Computed values

PBEsol+D3(BJ) gives zinc replacing gallium (ZnGa) (site 1 of 6) in InGa₆P₇ (space group R3m) (sublattice concentration 1/18) a calculated HOMO-LUMO energy gap ΔE_HL of 0.000 eV.